Computed values

the reaction MoCp2Cl* → MoCpCl* + (Cp)* on Mo(110) was studied in harmonic transition-state theory on RPBE//rev-vdW-DF2 (remark: further bonds break past the saddle), where its decadic logarithm of the forward rate coefficient in s⁻¹ at 200 °C equals 12.5, its decadic logarithm of the forward rate coefficient in s⁻¹ at 300 °C equals 12.7, its decadic logarithm of the forward rate coefficient in s⁻¹ at 400 °C equals 12.8 and its common logarithm of the rate constant of the back reaction in s⁻¹ per site, at 300 °C and unit coverages equals 6.2.